Simulation summary

Calculations on ZnBaRaN2 (space group C2/m, No. 12) with HSE06 with spin-orbit coupling where it matters, averaged at 300 K yield a mean hole mass in HSE06 of 1.47 mₑ.